Computed values

Mg3Ta2TiOs6 (space group No. 65) by DFT-PBEsol -> incompressibility 203 GPa